Computed values

## a-InGaZnO<sub>4</sub> (cooling rate 3 K/ps), O atom (bonded to 2 In and 1 Ga; 2.63 Å from the defect) at interstitial H (charge -1; as H on metal; nearest metals Zn at 1.6 Å, In at 1.8 Å, In at 3.4 Å, In at 3.4 Å and Zn at 3.4 Å)
HSE06 on r2SCAN geometries results
remark: such values missed their lab check; a learned potential made the glass; usually not the lowest form at this charge; includes a lasting rearrangement of the glass
¹⁷O C_Q: 4.98 MHz